Calculated properties

With r²SCAN, we obtain for Y₂Pd₉In (P4/mmm) a 400–700 nm absorption cross section per volume of a sphere in water in the small-particle limit of 12 μm²/μm³ and a 700–1350 nm absorption cross section per volume of a sphere in water in the small-particle limit of 6.0 μm²/μm³.
With r²SCAN, we obtain for La₂Ir₄Ga₃Ge (P4̄m2) a 400–700 nm absorption cross section per volume of a sphere in water in the small-particle limit of 15 μm²/μm³ and a 700–1350 nm absorption cross section per volume of a sphere in water in the small-particle limit of 4.8 μm²/μm³.